First-principles data

Within revTPSS, CoSi2 (cobalt disilicide) (C2/m, monoclinic) (remark: doubtful: it includes the strain energy of another functional's geometry) is found to have an energy relative to the I4/mcm structure of 39.58 meV/atom.

Bi2Sb4O8BrCl (I4/mmm) (on the lattice of In2Sb4O8BrCl) was studied in r²SCAN, where its elastic constant C13 equals 61.96 GPa, its elastic constant C33 equals 126.7 GPa, its elastic constant C44 equals 44.98 GPa, its Poisson's ratio (Hill average) equals 0.297, its longitudinal speed of sound in a polycrystal equals 4.814 km/s and its transverse speed of sound in a polycrystal equals 2.586 km/s.

Pd5ZnAl2 (Cmmm, orthorhombic) was studied in WC, where its density of states within about 0.2 eV of the Fermi level equals 0.189 states/eV per atom.

Within AM05, PbMg2ZnTe4 (Pmm2, orthorhombic) is found to have a volume of 35.1 Å³ per atom.

Within HSE, AgAuZnSiS4 (I-4) (+2% biaxial strain in the (001) plane) is found to have a lattice constant a of 5.405 Å, a lattice constant c of 11.56 Å, a density of 5.179 g/cm³, a mean distance to the nearest neighbour of 2.276 Å, a shortest distance from S to its first shell of neighbours of 2.146 Å and a longest distance from S to its first shell of neighbours of 2.551 Å.

Within LDA (VWN), Co3GeSi (Cmcm) (-2.4% biaxial strain in the (001) plane) is found to have a theoretical band gap of 0.00 eV.

Within GGA-PBEsol, FeNi4In5 (P4/mmm, tetragonal) is found to have a volume of 15.0 Å³ per atom.

Within mBEEF, PuZn2 (Fd-3m, cubic) is found to have a density of states within about 0.2 eV of the Fermi level of 1.607 states/eV per atom, a spin polarisation near the Fermi level of 50.59 % and a largest spin moment on one atom of 5.569 μB.